Simulation summary

wurtzite GaN in P6₃mc, F incorporated on the N sublattice complexed with the Ga vacancy (F_N–V_Ga), charge 0, spin 1/2, about C1 symmetry, nucleus: N with 3 Ga at 1.92 to 1.93 Å, with the most spin | r2SCAN on HSE06 geometries (remark: in a test radical the isotropic part was over 25% off the all-electron value) | ¹⁴N isotropic hyperfine coupling constant 59.3 MHz | ¹⁴N dipolar HFCC A_dip (A∥ = A_iso + 2A_dip) 36.1 MHz
beta-Si₃N₄ in P6₃/m, C incorporated on the N sublattice complexed with Ge incorporated on the Si sublattice (C_N–Ge_Si), charge 0, spin 1/2, on the N site with 3 Si at a mean 1.73 Å, about Cs symmetry, nucleus: N with 3 Si at 1.73 Å, 2.85 Å from the atom with the most spin, mean of 2 alike | HSE06 hybrid DFT | ¹⁴N isotropic hyperfine coupling constant 2.58 MHz | ¹⁴N dipolar HFCC A_dip (A∥ = A_iso + 2A_dip) 0.95 MHz | e²Qq/h (¹⁴N) -2.28 MHz | EFG asymmetry parameter η 0.14 | N↑ − N↓ in the atom's Voronoi cell 0.014 electrons | s-orbital spin population in the atom's PAW sphere 0.001 electrons
wurtzite AlN, C at an interstitial site (Cᵢ), charge 0, spin 1, about Cs symmetry, nucleus: N with 1 C at 1.31 Å and 2 Al at 1.81 to 1.86 Å, 1.31 Å from the atom with the most spin | PBEsol on HSE06 geometries (remark: the ground state is unsure) | ¹⁴N isotropic hyperfine coupling constant 3.16 MHz | ¹⁴N dipolar HFCC A_dip (A∥ = A_iso + 2A_dip) 7.75 MHz | e²Qq/h (¹⁴N) 1.06 MHz | N↑ − N↓ in the atom's Voronoi cell 0.609 electrons
Si2N2O in Cmc21, B on Si's site next to interstitial H, charge +1, spin 1/2, about C1 symmetry, nucleus: N with 1 B at 1.64 Å and 2 Si at 1.80 to 1.82 Å, with the most spin | HSE06 hybrid DFT | ¹⁴N isotropic hyperfine coupling constant 29.4 MHz | ¹⁴N dipolar HFCC A_dip (A∥ = A_iso + 2A_dip) 37.0 MHz | e²Qq/h (¹⁴N) 3.68 MHz | EFG asymmetry parameter η 0.13 | N↑ − N↓ in the atom's Voronoi cell 0.770 electrons | s-orbital spin population in the atom's PAW sphere 0.020 electrons
quartz (SiO₂) in P3₂21, N incorporated on the O sublattice complexed with P incorporated on the Si sublattice (N_O–P_Si), charge -1, spin 1/2, about C1 symmetry, nucleus: N with 1 P at 1.56 Å and 1 Si at 1.63 Å, part of the defect, 1.56 Å from the atom with the most spin | PBEsol on HSE06 geometries (remark: this charge is never the stable one) | ¹⁴N isotropic hyperfine coupling constant 12.1 MHz | ¹⁴N dipolar HFCC A_dip (A∥ = A_iso + 2A_dip) 2.60 MHz | e²Qq/h (¹⁴N) 2.10 MHz | N↑ − N↓ in the atom's Voronoi cell 0.050 electrons
h-BN in P6₃/mmc, B vacancy (V_B), at the measured lattice, charge -2, spin 1/2, about Cs symmetry, nucleus: N with 3 B at 1.43 to 1.61 Å, part of the defect, 2.97 Å from the atom with the most spin | DD-PBE0 on HSE06 geometries | ¹⁴N isotropic hyperfine coupling constant -0.99 MHz | ¹⁴N dipolar HFCC A_dip (A∥ = A_iso + 2A_dip) -0.12 MHz | e²Qq/h (¹⁴N) -3.00 MHz | N↑ − N↓ in the atom's Voronoi cell -0.001 electrons